r2SCAN on HSE06 geometries predicts that As on Si's site next to Mg on Si's site in 4H-SiC (P63mc) (4H polytype, charge 0, spin 1/2, on the quasi-cubic site of Si and the quasi-cubic site of Si, about C1 symmetry, nucleus: As with 4 C at 1.86 to 1.93 Å, part of the defect, 5.01 Å from the atom with the most spin) has a ⁷⁵As nuclear quadrupole coupling constant of -38.8 MHz and a Voronoi atomic spin population ρ of 0.002 electrons.
HSE06 hybrid DFT predicts that Zn at the Ga position neighboring As at the N position in wurtzite GaN (#186) (charge 0, spin 1/2, about Cs symmetry, nucleus: As with 3 Ga at 2.28 to 2.29 Å and 1 Zn at 2.37 Å, part of the defect and with the most spin) has a ⁷⁵As nuclear quadrupole coupling constant of 221 MHz, an asymmetry of the EFG tensor of 0.02, a Voronoi atomic spin population ρ of 0.474 electrons, a s-orbital spin population in the atom's PAW sphere of 0.009 electrons and a PAW-sphere p spin population of the atom of 0.286 electrons.
r2SCAN on HSE06 geometries gives Be at the Ga position neighboring an As antisite on the Ga site in zinc-blende GaAs (charge 0, spin 1/2, about Cs symmetry, nucleus: As with 1 Be at 2.29 Å, 2 Ga at 2.47 Å and 1 As at 2.54 Å, 4.31 Å from the atom with the most spin) a ⁷⁵As nuclear quadrupole coupling constant of 146 MHz and a Voronoi atomic spin population ρ of 0.178 electrons.